Simulation summary

We ran PBEsol on TiIn (P4/mmm, #123) (fixed TiAl cell) and found that its softest optical mode frequency at q = 0 (negative if unstable) is 218.7 cm^-1.
We ran MS2 on WGeSi (Cm) and found that its near-Fermi-level density of states (DOS, window half-width ≈ 0.4 eV) is 0.187 states/eV per atom.
We ran EAM (force field) on L12 NiPd3 (fixed Al3Ni cell) and found that its Hill-averaged shear modulus GH is 23.31 GPa, its VRH-averaged elastic modulus E is 65.43 GPa, its elastic constant C11 is 130.9 GPa, its elastic constant C12 is 104.1 GPa, its elastic constant C44 is 33.80 GPa and its ν (Hill average) is 0.404.
We ran PBEsol on Cu3Au3Sn2 (P-6m2, #187) (+1.6% equibiaxial strain in (10-10), other strain components zero) and found that its mean nearest-neighbour distance is 2.755 angstrom and its longest Au–X distance (X = first-shell neighbor) is 3.254 angstrom.